KHgCl₃ (Pm3̄m); HSE06 (remark: doubtful); calculated band gap 0.67 eV
SiBi₃O₇ (C222₁); MACE-MPA-0 (machine-learned potential); lowest zone-center optical phonon frequency (negative if imaginary) -32.26 cm-1
ordered ZnSe₀.₂₅S₀.₂₅Te₀.₅ (Aem2); PBEsol; K0 60 GPa
LaLu5Ru4Ni2 (I4/mmm); r²SCAN+rVV10; near-Fermi-level density of states (DOS, window half-width ≈ 0.4 eV) 0.460 states/eV per atom
ordered Hg₀.₇₅Zn₀.₂₅S₀.₅Se₀.₅ (Cmm2); r2SCAN; absorption edge at α = 10 μm⁻¹ 1.931 eV; power reflection coefficient at 589 nm 28.55 %; n at 589 nm 3.174; n at 193 nm 2.026; optical constant k at λ = 193 nm 1.399
borazine (BNH₂), P = 1.5 GPa; HISS; calculated lowest direct bandgap 7.194 eV; hole eff. mass (directional harmonic avg.) 5.464 m_e
OsAsP (P2/m); PBEsol; effective mass of electrons 0.79 m_e
Sn₂BiTeSe₃ (C2); vdW-DF-C09 (remark: doubtful: it includes the strain energy of another functional's geometry); heat of formation -0.32 eV atom⁻¹
SrLaNaSTe2 (Cmcm); HSE06 (remark: doubtful: it includes the strain energy of another functional's geometry); heat of formation -1.71 eV atom⁻¹
Nb₂RuMo (P4/mmm); PET-OMat-S (machine-learned potential) (remark: without LO-TO splitting); highest phonon wavenumber at q = 0 (without LO–TO splitting) 264 cm-1
W3Ag2Ni (P4/mmm), on the lattice of W3Ir2Ni; PET-OMat-S (machine-learned potential); second-order elastic constant C44 167.1 GPa; VRH Poisson's ratio 0.340; polycrystalline longitudinal sound velocity 5.051 km/s; isotropic aggregate VS 2.486 km/s; Debye temperature from elastic wave velocities 340.0 K
IrPtGe₂Si₂ (R3̄m), +2.4% equibiaxial strain in (0001); MACE-MPA-0 (machine-learned potential); strain energy 9.604 meV per atom; mean in-plane stress (negative in compression) 3.838 GPa